Calculations on a C atom (bonded to H, O and C) of intact adsorbed benzaldehyde on amorphous HfO₂ with 6.7 OH groups/nm² (coverage 0.84 per nm²) with r2SCAN ΔSCF on r2SCAN+rVV10 geometries (remark: its lab check passed, but had no case like this; one small patch, and a learned potential made the glass; less sure, as electrons probably drifted into a level that the hole pulls down) yield a C 1s BE (vs. E_vac of the adsorbate-free surface, one-point calibration to experiment) of 292.03 eV.